## GaAlPSb [Pmm2]
GGA-PBEsol results
volume: 24.3 Å³ per atom

## Bi2RuAlO6 [P4/mmm]
SevenNet-l3i5 (machine-learned potential) results
remark: without LO-TO splitting
highest zone-center phonon frequency: 772 cm⁻¹

## ScSbTe3, nanosheet
GGA-PBE results
mean distance to the nearest neighbour: 2.908 Å
height between the outermost atoms: 7.222 Å
lattice constant a: 4.189 Å
lattice constant b: 7.456 Å
mean distance from the Sc site to its 6 nearest neighbours: 2.962 Å

## Cs2Pb2Br3I3 [Pmmm]
GGA-PBE results
bulk modulus: 16 GPa

## PbSnO2 [Pma2], (001) in-plane biaxial strain of +1%
LDA results
hole mass (harmonic mean over directions): 1.183 m_e
energy relative to the unstrained cell: 1.359 meV/atom
mean in-plane stress, positive in tension: 1.190 GPa

## TaBGe2 [R3m]
PET-OMat-S (machine-learned potential) results
volume: 16.3 Å³ per atom

## TaNbC2 [Pmm2], lattice fixed to that of TaNbN2
LDA results
density of states within about 0.2 eV of the Fermi level: 0.685 states/eV per atom
mean Fermi velocity: 4.148 10⁵ m/s

## Pb2BiTaO6 [Amm2], (001) in-plane biaxial strain of -1.5%
GGA-PBEsol results
longest distance from Ta to its first shell of neighbours: 1.901 Å
strain normal to the (001) plane: 2.781 %

## Nb3Mn8Al [P3m1], -1% biaxial strain in the (0001) plane
PET-OMat-S (machine-learned potential) results
energy relative to the unstrained cell: 2.370 meV/atom
mean in-plane stress, positive in tension: -2.997 GPa

## Co3Mn2S2 [R-3m]
WC results
density of states within about 0.2 eV of the Fermi level: 0.788 states/eV per atom
spin polarisation near the Fermi level: 61.42 %
largest spin moment on one atom: 3.499 μB

## Li2BiF5 [I4/m]
AM05 results
lowest optical phonon at the zone centre (negative if imaginary): -137.4 cm⁻¹

## AuAgHg2 [Pmm2]
GGA-PBEsol results
volume: 18.8 Å³ per atom

## rocksalt HfN
GGA-PBE results
remark: doubtful; without LO-TO splitting
highest zone-center phonon frequency: 490 cm⁻¹

## Hf3ZrN4 [Cmmm], (001) in-plane biaxial strain of -1.5%
GGA-PBEsol results
longest distance from N to its first shell of neighbours: 2.276 Å
strain normal to the (001) plane: 1.089 %

## SnSb2S2Te2, sheet
rSCAN results
remark: doubtful: the k-points may have missed a band edge, or a crossing of bands
calculated band gap: 0.45 eV

## Ru2Pt [P63/mmc]
r²SCAN results
remark: doubtful: it includes the strain energy of another functional's geometry
formation energy: 0.03 eV per atom

## PbSn [R-3m], initially CuPt-type
PW91 results
remark: doubtful: it includes the strain energy of another functional's geometry
energy relative to the P4/mmm structure: -101.7 meV/atom

## gamma-GaSe [R3m], +1.6% biaxial strain in the (0001) plane
PBE+D3(BJ) results
strain normal to the (0001) plane: -1.097 %

## CdMnSeTe [R3m], spins alternating (0001) planes
GGA-PBE results
calculated band gap: 0.76 eV

## ScBiFe2O6 [R3]
GGA-PBE results
formation energy: -1.78 eV per atom

## NbSiC2 [P3m1]
LDA results
density of states within about 0.2 eV of the Fermi level: 0.391 states/eV per atom

## Zr2CrSi6 [C222]
r2SCAN+rVV10 results
remark: doubtful: the average over energy may be far from the value at the Fermi level itself, and can even change the other way
density of states within about 0.2 eV of the Fermi level: 0.304 states/eV per atom

## BaSrRu2O6 [P4/mmm], +1% axial strain in the [110] direction
GGA-PBE results
lattice constant a: 4.019 Å
lattice constant c: 7.993 Å
density: 6.729 g/cm³
mean distance to the nearest neighbour: 2.159 Å
shortest distance from O to its first shell of neighbours: 1.974 Å
longest distance from O to its first shell of neighbours: 2.022 Å

## Heusler LiAg2In [Fm-3m]
RPBE results
density of states within about 0.2 eV of the Fermi level: 0.270 states/eV per atom
mean Fermi velocity: 12.68 10⁵ m/s

## Si2GeSn [P-4m2], +0.8% axial strain in the [110] direction
LAK results
calculated band gap: 0.67 eV

## InGaS3 [Cm], -0.75% biaxial strain in the (010) plane
LDA results
longest distance from S to its first shell of neighbours: 2.669 Å
strain normal to the (010) plane: 0.475 %

## BiGa2N3 [P3m1]
LDA results
calculated band gap: 0.00 eV

## In6TeS5, nanosheet, -1.5% uniaxial strain along the shortest lattice vector
GGA-PBEsol results
mean distance to the nearest neighbour: 2.535 Å
height between the outermost atoms: 5.528 Å
shortest distance from S to its first shell of neighbours: 2.502 Å
longest distance from S to its first shell of neighbours: 2.528 Å
transverse strain in the plane: 0.459 %

## LuYTi2O6 [P4/mmm]
SevenNet-0 (machine-learned potential) results
lowest optical phonon at the zone centre (negative if imaginary): -309.0 cm⁻¹

## Na6LiAgS4 [C2/m]
PET-MAD-S 1.6 (machine-learned potential) results
formation energy: -1.17 eV per atom

## ZnGeO3 [C2/c]
PET-OMat-S (machine-learned potential) results
volume: 12.5 Å³ per atom

## 2H-ZnS, input structure: wurtzite (B4)
GGA-PBEsol results
energy relative to the R3m (form 1) structure: -1.25 meV/atom